First-principles data

Q: What does rev-vdW-DF2 give for 4-methylamino-3-penten-2-one adsorbed on bare Cu(111) (non-dissociative adsorption, θ = 1.14 nm⁻²)?
A: The shortest adsorbate–surface O–Cu distance is 2.18 Å.

Q: What does r²SCAN+rVV10 give for butanal adsorbed on bare Cu2O(111) (non-dissociative adsorption, θ = 0.81 nm⁻²)?
A: The shortest adsorbate–surface O–Cu distance is 1.87 Å, the largest change in C-C bond length on adsorption is 0.030 Å, the largest Δd(C-O) on adsorption is 0.027 Å and the largest Δd(C-H) on adsorption is -0.014 Å.